Simulation summary

compound	space group	system	functional	remark	result
W3NbSe7Te	P3m1, no. 156	uniaxial strain ε = -3% along [1-100]	rVV10	-	electronic density of states near the Fermi level (within about 0.4 eV) 0.274 states/eV per atom; strain energy per atom 7.004 meV per atom; σ_uniaxial (tensile > 0) -3.317 GPa
Ir3Te2	R32, no. 155	-	SCAN	-	electronic density of states near the Fermi level (within about 0.2 eV) 0.657 states/eV per atom
In3Ag2Co2Sb3	P3m1	-	SCAN	doubtful: it includes the strain energy of another functional's geometry	ΔHf 0.0 eV atom⁻¹
Ga3Rh4Zr	R-3m, no. 166	-1% (0001) biaxial strain	DFT (r2SCAN)	-	average volume per atom 14 A^3/atom